Relaxed structures from a DFT study of interstitial H in amorphous In-Si oxide (In:Si = 14:1)

They can include metastable forms and reference structures, such as a clean host or a free molecule. Learned potentials proposed many of the starting structures, and made any amorphous part.

A periodic cell (HIn56O92Si4, charge -1), relaxed in HSE06:
153
Lattice="12.6699 0 0 0 12.6699 0 0 0 12.6699" pbc="T T T"
In 10.833 3.762 0.052
O 8.632 10.944 0.086
In 1.634 3.716 0.197
In 2.934 7.47 0.166
In 5.049 4.458 0.354
O 12.534 4.816 0.62
O 8.338 7.095 0.563
O 3.232 10.171 0.709
In 7.981 9.092 0.831
O 7.847 1.761 0.932
O 6.975 4.297 1.046
O 3.928 5.976 1.244
O 12.483 9.93 1.232
In 10.672 11.14 1.418
O 4.806 2.694 1.465
In 1.502 11.09 1.677
In 4.952 9.879 1.817
O 12.566 12.56 1.774
O 9.872 4.145 1.939
O 1.71 7.468 1.877
In 12.38 7.997 1.898
O 1.584 2.669 1.952
In 8.215 5.514 1.966
In 9.609 1.614 2.101
O 9.635 9.5 2.3
H 11.275 1.95 2.431
In 6.601 2.623 2.491
O 2.652 0.196 2.567
O 10.946 6.737 2.578
O 6.894 9.57 2.56
O 9.444 12.27 2.582
In 3.393 2.262 2.874
O 4.954 11.585 3.009
In 3.034 6.316 3.096
O 4.481 8.14 3.079
In 0.422 1.389 3.242
In 11.467 4.848 3.305
O 7.919 6.859 3.426
O 2.582 10.514 3.463
In 8.261 10.85 3.633
Si 3.489 11.893 3.566
In 9.665 7.917 3.718
O 8.376 2.027 3.765
O 3.386 4.343 3.759
O 6.803 4.259 3.817
O 12.556 9.062 3.837
O 5.206 1.89 4.02
O 12.336 3.169 4.102
O 0.66 5.777 4.069
In 6.429 8.068 4.156
O 2.072 1.988 4.736
In 3.41 9.095 4.727
O 0.419 12.406 4.652
O 7.296 12.223 4.831
In 1.481 4.001 4.923
O 10.014 5.224 4.9
O 8.239 9.133 4.889
In 8.554 3.777 4.971
In 5.127 3.806 5.059
O 2.763 7.15 5.129
In 0.522 7.579 5.149
In 12.121 10.685 5.072
O 3.566 12.335 5.126
O 10.008 11.374 5.231
O 5.353 9.437 5.306
In 5.536 0.343 5.526
In 8.955 0.614 5.482
O 10.709 8.074 5.473
O 5.751 6.573 5.723
O 1.562 9.493 5.946
O 9.845 2.396 6.015
In 1.665 0.434 6.183
O 3.525 4.577 6.346
O 6.981 4.252 6.415
In 9.559 9.64 6.489
O 5.062 2.17 6.64
In 10.305 6.377 6.66
O 0.589 3.789 6.828
Si 6.723 5.816 6.836
In 3.895 6.59 6.949
O 12.611 6.953 7.006
O 8.107 6.605 7.089
O 11.653 10.292 7.126
In 11.472 2.703 7.216
O 12.444 0.771 7.333
O 7.76 0.88 7.25
In 5.822 9.66 7.251
O 3.658 8.871 7.389
Si 2.276 9.779 7.387
O 5.49 11.706 7.356
O 2.42 11.376 7.524
In 3.357 3.108 7.731
O 7.937 10.075 7.704
O 2.54 1.258 7.928
O 10.941 4.89 7.966
In 6.526 2.367 8.109
O 5.728 5.835 8.118
O 10.044 8.071 8.059
In 0.543 5.31 8.252
In 12.04 8.493 8.459
O 1.384 9.235 8.631
In 11.729 11.851 8.55
In 7.396 12.04 8.582
O 2.74 6.22 8.668
In 3.96 12.38 8.698
In 8.148 7.96 8.919
O 6.135 8.456 8.924
O 7.77 3.638 9.054
O 10.719 2.604 9.23
O 1.794 3.715 9.241
O 4.721 3.415 9.296
O 9.704 12.134 9.312
O 5.735 0.813 9.356
In 9.655 4.378 9.584
O 0.195 6.847 9.656
In 1.284 1.703 9.766
In 2.277 7.866 9.888
O 11.588 10.007 9.885
In 6.51 4.961 9.958
O 4.073 10.733 10.039
O 12.343 0.39 10.143
O 8.357 6.113 10.053
In 3.347 4.829 10.315
O 7.216 10.939 10.308
O 3.01 0.645 10.467
In 10.179 1.159 10.543
In 5.512 9.361 10.662
O 8.854 8.698 10.799
In 9.542 10.616 10.787
In 4.718 1.81 11.035
O 3.924 8.066 11.112
O 8.132 0.988 11.219
O 10.823 5.296 11.185
O 5.107 5.575 11.226
O 6.377 2.949 11.568
In 9.607 6.967 11.646
O 0.694 2.306 11.693
O 8.986 3.436 11.657
O 2.003 5.69 11.734
In 0.005 6.353 11.708
O 1.282 8.332 11.684
In 12.579 9.87 11.743
In 3.362 11.596 11.781
O 3.477 3.364 11.881
Si 7.809 2.391 12.062
O 11.111 11.456 12.079
In 6.955 11.989 12.084
O 1.304 11.568 12.189
O 5.086 0.07 12.278
In 12.583 0.507 12.381
O 11.405 7.86 12.447
O 10.76 1.641 12.549
O 6.085 9.762 12.634

A periodic cell (HIn56O92Si4, charge -1), relaxed in r2SCAN:
153
Lattice="12.6699 0 0 0 12.6699 0 0 0 12.6699" pbc="T T T"
In 10.89 3.801 0.012
O 10.775 1.664 0.119
O 6.057 9.581 0.064
In 1.643 3.794 0.245
In 3.007 7.562 0.206
O 8.605 10.799 0.2
In 5.16 4.44 0.312
O 8.408 6.941 0.498
O 7.237 4.087 0.709
O 12.523 4.896 0.742
O 3.187 10.14 0.739
O 7.891 1.675 1.014
In 7.861 8.881 1.065
O 4.079 6.008 1.223
O 12.415 9.938 1.237
In 10.56 11.099 1.391
O 4.939 2.692 1.458
In 1.445 11.063 1.684
In 4.941 10.07 1.836
O 12.576 12.579 1.775
O 9.847 4.066 1.864
O 1.72 7.418 1.876
In 12.361 7.993 1.888
In 8.11 5.423 2.02
O 1.615 2.892 2.086
In 9.845 1.745 2.19
O 9.625 9.448 2.406
O 2.58 0.361 2.629
In 6.69 2.408 2.571
O 6.841 9.898 2.647
O 9.599 12.377 2.649
O 11.037 6.693 2.679
In 3.462 2.37 2.84
O 7.498 7.31 2.787
O 4.871 11.779 3.04
In 11.555 4.689 3.135
In 3.161 6.359 3.056
O 4.368 8.277 3.057
In 0.548 1.316 3.231
O 11.553 2.536 3.217
O 2.51 10.659 3.491
O 6.876 4.268 3.566
Si 3.412 12.037 3.628
In 9.482 7.709 3.684
In 8.391 10.873 3.687
O 8.473 2.037 3.833
O 3.576 4.393 3.77
H 8.92 5.746 3.84
O 0.058 9.034 3.812
O 0.668 5.53 4.037
O 5.225 1.898 4.058
In 6.309 8.262 4.147
In 3.234 9.124 4.695
O 0.425 12.387 4.719
O 1.902 2.103 4.773
O 7.318 12.247 4.824
In 8.757 3.842 4.895
O 8.201 9.034 4.918
In 5.27 3.837 5.031
In 0.398 7.413 5.048
In 1.783 4.143 5.095
O 10.566 4.856 5.123
O 2.696 7.107 5.103
In 12.19 10.611 5.101
O 10.008 11.309 5.236
O 3.508 12.482 5.186
O 5.177 9.54 5.341
O 10.724 7.986 5.366
In 8.98 0.614 5.53
In 5.557 0.324 5.585
O 5.758 6.65 5.655
O 1.526 9.513 5.995
O 9.831 2.369 6.142
O 7.049 4.332 6.201
In 1.615 0.48 6.26
O 3.534 4.6 6.361
In 9.572 9.561 6.47
O 5.101 2.221 6.659
Si 6.765 5.862 6.729
In 10.426 6.309 6.657
O 0.623 3.792 6.826
In 3.909 6.64 6.959
O 8.167 6.612 6.991
O 12.655 6.935 6.999
O 11.635 10.293 7.155
O 7.712 0.819 7.271
In 11.465 2.75 7.299
In 5.769 9.646 7.28
O 12.451 0.807 7.44
Si 2.253 9.801 7.429
O 5.485 11.701 7.393
O 3.61 8.844 7.473
O 2.432 11.396 7.548
O 7.933 10.028 7.717
In 3.402 3.12 7.776
O 2.553 1.281 7.98
O 5.765 5.82 8.013
O 10.086 8.017 8.012
O 11.028 4.872 8.066
In 6.53 2.302 8.191
In 0.582 5.311 8.301
In 12.053 8.509 8.467
In 11.658 11.874 8.617
In 7.412 11.989 8.643
O 2.771 6.221 8.69
O 1.357 9.307 8.692
In 3.945 12.375 8.737
O 7.791 3.686 8.913
In 8.151 7.935 8.852
O 6.114 8.42 8.934
O 10.735 2.569 9.331
O 4.75 3.445 9.319
O 1.808 3.729 9.285
O 5.707 0.779 9.421
O 9.634 12.158 9.383
In 9.661 4.353 9.61
O 0.245 6.896 9.671
In 1.239 1.727 9.802
In 6.51 4.956 9.894
In 2.318 7.914 9.89
O 11.535 10.017 9.897
O 8.377 6.086 9.995
O 4.084 10.695 10.045
O 12.313 0.407 10.221
In 3.367 4.848 10.361
O 7.204 10.954 10.426
O 2.978 0.642 10.53
In 10.053 1.201 10.692
O 8.848 8.666 10.705
In 5.589 9.361 10.717
In 9.48 10.588 10.847
In 4.713 1.759 11.121
O 3.961 8.072 11.113
O 10.91 5.314 11.159
O 5.153 5.614 11.214
O 8.065 1.087 11.347
O 6.354 2.966 11.47
O 9.063 3.387 11.604
In 9.63 6.968 11.585
In 0.048 6.414 11.736
O 1.31 8.368 11.714
In 12.543 9.876 11.741
O 0.635 2.389 11.752
O 2.026 5.702 11.795
In 3.342 11.547 11.782
O 3.497 3.365 11.934
O 11.056 11.502 12.076
O 1.279 11.555 12.199
In 7.057 12.089 12.227
Si 7.747 2.637 12.285
In 12.567 0.52 12.401
O 11.401 7.91 12.435
O 5.084 12.663 12.362

A periodic cell (HIn56O92Si4, charge -1), relaxed in HSE06:
153
Lattice="12.6699 0 0 0 12.6699 0 0 0 12.6699" pbc="T T T"
In 10.857 3.821 0.018
O 10.79 1.682 0.09
O 6.039 9.582 0.069
In 1.644 3.745 0.224
In 3.005 7.404 0.152
O 8.592 10.796 0.178
In 5.173 4.418 0.284
O 8.445 6.991 0.512
O 12.546 4.863 0.623
O 7.235 4.134 0.714
O 3.209 10.301 0.775
O 7.926 1.738 1.052
In 7.829 8.902 1.079
O 4.129 5.981 1.229
O 12.444 9.941 1.258
In 10.557 11.068 1.385
O 4.96 2.721 1.491
In 1.454 11.113 1.669
In 4.938 10.107 1.848
O 12.614 12.613 1.757
O 9.858 4.082 1.864
O 1.771 7.366 1.865
In 12.438 7.992 1.884
In 8.101 5.465 2.01
O 1.639 2.899 2.084
In 9.854 1.741 2.197
O 9.603 9.46 2.395
In 6.704 2.434 2.587
O 6.837 9.957 2.643
O 9.618 12.368 2.621
O 2.595 0.387 2.657
O 11.124 6.72 2.704
In 3.473 2.388 2.839
O 7.432 7.353 2.753
In 3.245 6.379 3.059
O 4.367 8.311 3.062
O 4.856 11.77 3.126
In 0.553 1.339 3.226
O 11.55 2.542 3.21
In 11.469 4.695 3.208
O 2.48 10.676 3.506
O 6.925 4.26 3.616
In 9.491 7.72 3.635
H 8.986 5.833 3.678
In 8.395 10.9 3.686
Si 3.384 12.043 3.66
O 8.475 2.002 3.844
O 3.582 4.41 3.792
O 0.063 9.021 3.847
O 5.223 1.917 4.063
O 0.581 5.477 4.114
In 6.312 8.303 4.147
In 3.214 9.126 4.687
O 0.415 12.398 4.725
O 1.873 2.114 4.785
In 8.696 3.778 4.939
O 8.211 9.049 4.88
O 7.324 12.251 4.864
In 5.266 3.833 5.046
In 0.351 7.377 5.036
In 1.772 4.138 5.11
O 10.402 4.897 5.109
O 2.685 7.102 5.083
In 12.226 10.611 5.12
O 10.009 11.313 5.238
O 3.478 12.498 5.215
O 10.688 7.963 5.354
O 5.153 9.507 5.367
In 5.532 0.306 5.547
In 8.992 0.592 5.568
O 5.733 6.65 5.64
O 1.554 9.524 6.006
O 9.847 2.351 6.137
O 7.017 4.35 6.225
In 1.59 0.492 6.265
O 3.521 4.569 6.372
In 9.572 9.552 6.439
O 5.148 2.196 6.664
Si 6.734 5.887 6.724
In 10.383 6.318 6.666
O 0.562 3.798 6.82
In 3.877 6.629 6.941
O 8.131 6.636 6.995
O 12.63 6.936 6.993
O 11.633 10.295 7.152
O 7.803 0.812 7.348
In 11.446 2.729 7.335
In 5.755 9.642 7.293
O 12.436 0.792 7.444
Si 2.268 9.788 7.445
O 5.502 11.699 7.383
O 3.616 8.823 7.495
O 2.445 11.378 7.582
O 7.934 10.016 7.684
In 3.438 3.083 7.772
O 2.56 1.268 7.965
O 5.731 5.856 8.004
O 10.081 8.03 7.994
O 10.987 4.878 8.057
In 6.561 2.27 8.206
In 0.562 5.305 8.28
In 12.048 8.507 8.461
In 7.428 11.947 8.627
In 11.665 11.861 8.634
O 2.753 6.205 8.676
O 1.361 9.268 8.686
In 3.964 12.361 8.73
O 7.763 3.699 8.928
In 8.158 7.959 8.85
O 6.134 8.455 8.957
O 10.692 2.587 9.335
O 4.759 3.434 9.311
O 1.811 3.7 9.255
O 5.715 0.77 9.415
O 9.657 12.15 9.422
In 9.632 4.376 9.611
O 0.231 6.87 9.656
In 1.27 1.702 9.801
In 6.492 5 9.856
In 2.306 7.88 9.885
O 11.579 10.012 9.901
O 8.35 6.112 9.992
O 4.101 10.711 10.065
O 12.308 0.424 10.202
In 3.356 4.801 10.335
O 7.213 10.94 10.407
O 3.01 0.64 10.503
In 10.038 1.22 10.691
O 8.915 8.675 10.668
In 5.562 9.357 10.732
In 9.507 10.588 10.861
In 4.736 1.751 11.106
O 3.94 8.069 11.114
O 10.863 5.332 11.154
O 5.126 5.586 11.187
O 8.075 1.091 11.395
O 6.351 2.954 11.511
O 9.052 3.398 11.608
In 9.635 6.994 11.589
O 0.713 2.311 11.747
In 0.037 6.385 11.71
O 1.319 8.322 11.717
O 2.035 5.67 11.759
In 12.569 9.845 11.753
In 3.34 11.58 11.774
O 3.509 3.345 11.929
O 11.073 11.462 12.093
O 1.267 11.54 12.16
In 7.053 12.072 12.181
O 5.105 0.005 12.347
Si 7.754 2.646 12.305
In 12.554 0.497 12.376
O 11.434 7.898 12.44

A periodic cell (HIn56O92Si4, charge -1), relaxed in r2SCAN:
153
Lattice="12.6699 0 0 0 12.6699 0 0 0 12.6699" pbc="T T T"
In 10.902 3.736 0.017
O 10.777 1.612 0.109
O 8.638 10.97 0.147
In 2.972 7.576 0.188
In 1.631 3.754 0.26
In 5.07 4.45 0.337
O 8.469 7.073 0.527
O 3.223 10.057 0.732
O 12.517 4.836 0.804
In 7.986 9.056 0.775
O 7.888 1.717 0.941
O 7.016 4.252 0.963
O 4.074 6.067 1.211
O 12.466 9.938 1.257
O 4.845 2.665 1.438
In 10.669 11.186 1.424
In 1.501 11.03 1.715
O 9.8 4.073 1.845
O 12.57 12.552 1.781
In 8.207 5.505 1.918
O 1.74 7.41 1.908
In 12.393 7.96 1.888
In 4.972 9.897 1.853
O 1.604 2.753 2.049
In 9.789 1.751 2.17
O 9.643 9.524 2.314
In 6.662 2.579 2.464
O 2.627 0.221 2.607
O 10.965 6.678 2.59
O 6.915 9.543 2.554
O 9.58 12.389 2.657
In 3.442 2.27 2.861
O 4.948 11.624 3.021
In 11.49 4.7 3.116
In 3.186 6.343 3.056
O 4.473 8.149 3.119
In 0.501 1.29 3.238
O 11.512 2.538 3.2
O 7.912 6.838 3.404
O 2.596 10.533 3.503
In 8.338 10.829 3.598
Si 3.49 11.921 3.609
O 3.517 4.359 3.743
In 9.675 7.877 3.688
O 8.408 2.004 3.775
O 6.875 4.255 3.755
O 0.005 8.999 3.794
O 5.24 1.879 4.015
O 0.532 5.509 4.132
In 6.445 8.066 4.172
O 1.898 2.063 4.741
O 0.452 12.333 4.684
In 3.33 9.05 4.764
O 7.316 12.167 4.776
O 10.115 5.136 4.854
O 8.255 9.091 4.895
In 8.612 3.747 4.957
In 5.214 3.807 5.043
In 1.747 4.116 5.07
O 2.68 7.061 5.111
In 0.406 7.444 5.122
In 12.19 10.573 5.115
O 10.042 11.322 5.191
O 3.562 12.422 5.151
O 5.301 9.388 5.328
In 8.993 0.578 5.41
O 10.798 8.03 5.405
In 5.6 0.343 5.559
O 5.732 6.486 5.681
O 1.496 9.46 5.954
O 9.861 2.347 6.058
In 1.634 0.427 6.225
O 6.993 4.192 6.386
O 3.479 4.565 6.352
In 9.556 9.656 6.485
O 5.024 2.204 6.628
In 10.315 6.334 6.614
O 0.551 3.744 6.782
Si 6.732 5.763 6.81
O 8.116 6.545 7.033
In 3.916 6.599 6.962
O 12.57 6.9 7.047
O 7.636 0.86 7.115
O 11.638 10.255 7.163
In 11.441 2.668 7.313
In 5.817 9.67 7.256
O 5.443 11.706 7.347
O 12.452 0.762 7.409
O 3.579 8.85 7.406
Si 2.181 9.756 7.41
O 2.354 11.355 7.54
O 7.909 10.131 7.704
In 3.381 3.096 7.779
O 2.534 1.25 7.946
O 9.953 8.108 7.919
O 10.926 4.844 7.972
In 6.518 2.375 8.088
O 5.739 5.775 8.092
In 0.535 5.25 8.255
In 11.926 8.36 8.637
In 11.71 11.812 8.585
In 7.389 12.075 8.582
O 2.818 6.194 8.681
O 1.285 9.217 8.653
In 3.926 12.36 8.703
In 8.143 7.916 8.922
O 6.118 8.407 8.885
O 7.802 3.606 9.03
O 1.791 3.702 9.249
O 5.716 0.813 9.346
O 10.771 2.58 9.339
O 4.734 3.412 9.331
O 9.663 12.159 9.311
In 9.67 4.363 9.628
O 0.388 6.759 9.685
In 1.242 1.707 9.786
In 2.341 7.896 9.856
O 11.512 10.028 9.922
In 6.518 4.912 9.966
O 8.345 6.078 10.049
O 4.061 10.692 10.02
H 10.773 7.485 10.067
O 12.326 0.374 10.207
O 7.163 10.99 10.329
In 3.334 4.85 10.352
O 2.97 0.627 10.491
In 10.177 1.127 10.648
In 5.586 9.366 10.65
In 9.469 10.621 10.792
O 8.584 8.755 10.897
In 4.7 1.791 11.05
O 3.982 8.069 11.101
O 8.124 0.948 11.233
O 10.918 5.216 11.209
O 5.118 5.581 11.221
O 6.393 2.92 11.543
In 9.707 7.046 11.535
O 9.039 3.341 11.618
O 0.613 2.379 11.731
In 0.037 6.359 11.727
O 1.319 8.365 11.666
In 12.549 9.857 11.768
In 3.362 11.533 11.783
O 3.463 3.348 11.899
O 2.019 5.669 11.85
Si 7.818 2.366 12.084
O 11.094 11.497 12.074
O 1.321 11.547 12.235
In 6.939 12 12.159
O 5.041 0.055 12.314
In 12.618 0.505 12.409
O 11.486 7.872 12.546
O 6.075 9.804 12.654

A periodic cell (HIn56O92Si4, charge -1), relaxed in HSE06:
153
Lattice="12.6699 0 0 0 12.6699 0 0 0 12.6699" pbc="T T T"
In 10.856 3.767 0.04
O 10.785 1.64 0.084
In 2.962 7.433 0.144
O 8.62 10.979 0.126
In 1.631 3.707 0.233
In 5.081 4.418 0.309
O 8.484 7.122 0.519
O 12.537 4.811 0.701
O 3.249 10.19 0.749
In 7.98 9.089 0.783
O 7.915 1.765 0.973
O 7.003 4.284 0.99
O 4.091 6.021 1.213
O 12.509 9.928 1.285
O 4.854 2.677 1.459
In 10.708 11.17 1.453
In 1.523 11.069 1.688
In 4.972 9.923 1.847
O 12.585 12.563 1.769
O 9.797 4.129 1.862
In 8.205 5.55 1.886
O 1.771 7.371 1.898
In 12.439 7.95 1.899
O 1.617 2.749 2.041
In 9.783 1.744 2.176
O 9.64 9.543 2.315
In 6.662 2.608 2.475
O 6.914 9.588 2.55
O 2.626 0.228 2.623
O 11.004 6.692 2.621
O 9.592 12.383 2.637
In 3.442 2.28 2.858
In 3.233 6.341 3.055
O 4.488 8.162 3.105
O 4.927 11.608 3.078
In 0.497 1.303 3.226
O 11.507 2.55 3.161
In 11.431 4.708 3.2
O 7.914 6.867 3.378
O 2.567 10.535 3.516
In 8.343 10.861 3.605
Si 3.46 11.917 3.629
In 9.681 7.899 3.67
O 8.414 2.01 3.781
O 6.855 4.244 3.786
O 3.505 4.363 3.764
O 12.646 8.977 3.833
O 5.217 1.885 4.017
O 0.491 5.488 4.182
In 6.456 8.097 4.159
O 1.855 2.07 4.744
In 3.331 9.044 4.748
O 0.427 12.345 4.69
O 7.317 12.203 4.789
O 10.078 5.127 4.883
O 8.259 9.117 4.869
In 8.587 3.74 4.969
In 5.211 3.795 5.055
In 1.74 4.111 5.081
O 2.686 7.058 5.094
In 0.398 7.429 5.138
In 12.205 10.576 5.129
O 10.033 11.334 5.2
O 3.53 12.432 5.164
O 5.289 9.364 5.339
In 8.991 0.583 5.446
O 10.754 8.01 5.411
In 5.566 0.329 5.523
O 5.725 6.501 5.67
O 9.873 2.35 6.043
O 1.515 9.445 5.954
In 1.606 0.433 6.225
O 6.995 4.219 6.392
O 3.479 4.535 6.359
In 9.559 9.648 6.467
O 5.081 2.187 6.632
In 10.289 6.343 6.63
O 0.51 3.757 6.779
Si 6.726 5.788 6.795
In 3.905 6.585 6.95
O 8.101 6.577 7.032
O 12.558 6.906 7.054
O 7.729 0.854 7.198
O 11.633 10.273 7.159
In 11.424 2.669 7.323
In 5.807 9.662 7.257
O 5.454 11.702 7.328
O 12.446 0.767 7.426
O 3.588 8.829 7.408
Si 2.193 9.734 7.412
O 2.358 11.331 7.549
O 7.905 10.114 7.673
In 3.415 3.061 7.774
O 2.55 1.231 7.92
O 9.956 8.126 7.925
O 10.901 4.862 7.979
In 6.551 2.345 8.112
O 5.725 5.805 8.07
In 0.523 5.242 8.243
In 11.925 8.356 8.649
O 1.296 9.174 8.643
In 11.706 11.81 8.597
In 7.395 12.035 8.572
O 2.818 6.178 8.671
In 3.936 12.339 8.686
In 8.152 7.961 8.927
O 6.131 8.435 8.902
O 7.773 3.636 9.044
O 1.799 3.669 9.219
O 5.717 0.8 9.335
O 10.719 2.6 9.322
O 4.744 3.402 9.319
O 9.679 12.148 9.355
In 9.645 4.39 9.629
O 0.383 6.722 9.684
In 1.262 1.679 9.777
In 6.505 4.974 9.922
In 2.328 7.858 9.855
O 11.562 10.031 9.933
O 8.332 6.115 10.039
O 4.06 10.699 10.028
H 10.805 7.497 10.073
O 12.3 0.396 10.194
In 3.327 4.805 10.327
O 7.145 10.972 10.307
O 2.993 0.621 10.456
In 10.16 1.16 10.636
In 5.551 9.362 10.657
In 9.515 10.63 10.823
O 8.636 8.782 10.876
In 4.717 1.782 11.028
O 3.96 8.059 11.105
O 10.866 5.232 11.217
O 5.099 5.551 11.2
O 8.13 0.954 11.267
In 9.72 7.077 11.53
O 6.384 2.902 11.582
O 9.022 3.352 11.625
O 0.684 2.303 11.72
In 0.024 6.326 11.716
O 1.327 8.323 11.671
O 2.025 5.635 11.816
In 12.577 9.826 11.789
In 3.357 11.562 11.769
O 3.474 3.325 11.887
Si 7.818 2.371 12.106
O 11.114 11.45 12.112
In 6.932 11.984 12.108
O 1.309 11.543 12.2
O 5.056 0.058 12.289
In 12.595 0.484 12.387
O 11.516 7.854 12.564
O 6.07 9.784 12.648

A periodic cell (HIn56O92Si4, charge -1), relaxed in r2SCAN:
153
Lattice="12.6699 0 0 0 12.6699 0 0 0 12.6699" pbc="T T T"
O 10.757 1.671 0.042
O 5.927 9.5 0.046
In 10.806 3.795 0.059
In 1.598 3.722 0.245
In 3.088 7.411 0.155
In 5.168 4.378 0.279
O 8.501 11.04 0.282
O 8.062 6.881 0.437
O 12.504 4.856 0.73
In 7.825 8.981 0.664
O 7.725 1.511 0.839
O 7.239 3.956 0.752
H 10.403 8.449 0.802
O 3.247 10.219 0.783
O 4.273 6.007 1.235
O 12.482 9.888 1.269
O 9.805 8.963 1.422
O 4.951 2.669 1.465
In 10.498 11.147 1.519
In 1.492 11.065 1.694
O 12.643 12.595 1.775
O 9.83 4.237 1.888
O 1.958 7.358 1.923
In 5.009 9.96 1.884
In 8.09 5.426 1.96
In 0.016 7.997 2.029
O 1.661 2.874 2.11
In 10.014 1.392 2.231
In 6.749 2.382 2.511
O 2.678 0.301 2.634
O 11.15 6.812 2.595
O 7.047 9.639 2.593
In 3.505 2.319 2.852
In 11.526 4.783 3.11
In 3.398 6.339 3.089
O 4.58 8.194 3.112
O 4.994 11.672 3.072
In 0.57 1.337 3.235
O 11.57 2.589 3.158
O 8.047 6.955 3.339
O 6.973 4.261 3.547
O 10.234 10.348 3.475
O 2.631 10.577 3.492
In 9.791 8.1 3.562
Si 3.512 11.964 3.616
O 8.547 1.971 3.726
O 3.616 4.36 3.767
O 0.16 9.031 3.872
In 8.182 10.857 3.937
O 5.285 1.92 4.062
O 0.59 5.566 4.135
In 6.512 8.075 4.184
In 3.39 9.094 4.742
O 0.364 12.349 4.676
O 1.909 2.078 4.785
In 8.709 3.808 4.818
O 10.194 5.201 4.836
O 7.266 12.431 4.775
In 11.861 10.673 4.92
In 5.277 3.837 5.048
In 1.767 4.139 5.047
O 2.805 7.069 5.096
O 8.208 9.1 5.051
In 0.556 7.5 5.172
O 3.544 12.447 5.169
O 5.349 9.439 5.346
O 10.743 8.137 5.428
O 5.761 6.527 5.607
In 5.519 0.391 5.662
In 8.914 0.742 5.672
O 9.865 11.587 5.718
O 1.656 9.365 6.008
O 9.826 2.52 6.119
In 1.578 0.382 6.224
O 7.049 4.287 6.218
O 3.483 4.592 6.352
In 10.334 6.395 6.588
In 9.565 9.638 6.61
O 5.045 2.254 6.673
Si 6.769 5.824 6.735
O 0.586 3.807 6.789
In 3.91 6.609 6.99
O 8.127 6.629 7.03
O 12.604 6.944 7.029
O 11.693 10.265 7.114
O 7.616 0.898 7.323
In 11.476 2.747 7.302
In 5.806 9.64 7.311
O 12.439 0.809 7.447
Si 2.301 9.74 7.443
O 5.481 11.696 7.406
O 3.692 8.824 7.517
O 2.436 11.345 7.509
In 3.294 3.104 7.742
O 2.504 1.24 7.929
O 7.913 10.058 7.854
O 10.946 4.913 7.966
O 5.734 5.812 7.999
O 10.045 8.047 8.087
In 6.443 2.379 8.245
In 0.518 5.31 8.285
In 12.044 8.517 8.476
In 11.601 11.84 8.558
O 2.719 6.193 8.692
O 1.377 9.268 8.697
In 7.368 12.055 8.718
In 3.898 12.368 8.721
O 7.741 3.762 8.917
In 8.142 8.002 8.953
O 6.106 8.401 8.982
O 10.749 2.632 9.303
O 4.659 3.441 9.288
O 1.721 3.697 9.268
O 5.643 0.8 9.412
O 9.599 12.156 9.381
In 9.638 4.392 9.572
O 0.209 6.871 9.694
In 1.167 1.676 9.761
In 6.469 5.029 9.907
In 2.241 7.861 9.932
O 11.495 10.013 9.909
O 8.347 6.133 10.009
O 4.03 10.717 10.039
O 12.215 0.378 10.201
In 3.298 4.805 10.343
O 2.914 0.63 10.488
O 7.153 11.033 10.512
In 10.078 1.231 10.63
In 5.527 9.418 10.693
In 9.439 10.651 10.915
O 8.686 8.724 10.955
O 8.05 1.203 11.139
In 4.634 1.777 11.082
O 3.916 8.086 11.079
O 10.854 5.303 11.174
O 5.07 5.61 11.207
O 6.298 3.015 11.416
O 9.012 3.463 11.601
O 0.655 2.304 11.74
In 9.509 6.892 11.653
O 2.007 5.664 11.821
In 12.662 6.383 11.764
O 1.267 8.282 11.808
In 12.504 9.826 11.777
In 3.32 11.568 11.796
O 3.463 3.352 11.941
Si 7.707 2.638 12.203
O 11.033 11.426 12.166
O 1.252 11.507 12.171
In 7.038 12.346 12.25
O 5.02 0.067 12.335
O 11.292 7.887 12.321
In 12.537 0.459 12.381
